First-principles data

[B3LYP-D3(BJ)] B(CH3)(OCH2CF3)[N(CH3)2] (T = 250 °C): transition-state energy on oxide = 0.42 eV, reaction energy (oxide surface) = -0.23 eV
[GGA-PBE] hexagonal Hg1 S2 Ta1 [P-6m2, No. 187]: net spin moment = 0.00 μB per atom
[GGA-PBE] LaNi2 [P6/mmm]: crystallographic density Dx = 7.31 g/cm3, cohesion energy = 4.90 eV atom⁻¹, DOS(EF) = 1.30 per eV per atom
[r²SCAN] tetragonal Cu3 Mg4 Sn4 [P-4m2, No. 115]: net spin moment = 0.00 μB per atom
[HSE06+D3] rhombohedral ordered K0.5Li0.5BiO3 [R3, No. 146]: net spin moment = 0.00 μB per atom
[r²SCAN] pekovite (SrSi2B2O8): enthalpy of formation = -3.00 eV atom⁻¹
[HSE06+D3] rhombohedral Ca1 Sc2 Se4 [R-3m, No. 166]: calculated minimum vertical gap between the valence and conduction bands = 2.98 eV, crystallographic density Dx = 4.53 g/cm3, energy relative to the most stable decomposition products = 74 meV per atom
[learned potential, on a structure that it relaxed and DFT didn't] orthorhombic Pd4 Se1 [Cmcm, No. 63], (0 1 0) surface plane: O adsorption energy from a machine-learned potential (structure relaxed with the same potential) = 2.55 eV, E_ads(OOH) from MLIP relaxation = 5.15 eV, adsorption energy difference E_ads(O) − E_ads(OOH) from MLIP relaxations = -2.59 eV